First-principles data

| formula | system | functional | remark | result |
|---|---|---|---|---|
| gaseous WCl5(NHMe2) | name: pentachloro(dimethylamine)tungsten | binary-encounter-Bethe (BEB) theory on Hartree-Fock orbitals with an ωB97M-V threshold | not checked against measurements; its ionization threshold is unsure; Hartree-Fock's electronic state may differ from DFT's | total ionisation cross section σ_ion for 10 eV electrons 0.136 Å²; total ionisation cross section σ_ion for 12 eV electrons 0.369 Å²; total ionisation cross section σ_ion for 15 eV electrons 2.68 Å²; total ionisation cross section σ_ion for 20 eV electrons 8.76 Å²; total ionisation cross section σ_ion for 30 eV electrons 17.5 Å²; total ionisation cross section σ_ion for 50 eV electrons 24.9 Å² |
| the aqueous half-reaction [Mn(NH3)3(H2O)3]³⁺ + e⁻ ⇌ [Mn(NH3)3(H2O)3]²⁺ | - | ωB97M-V/C-PCM//B3LYP-D4 with no outer waters and a literature proton hydration energy | the same calculation in ωB97M-V/SMD missed its lab check | standard electrode potential relative to the standard hydrogen electrode (SHE) 2.00 V |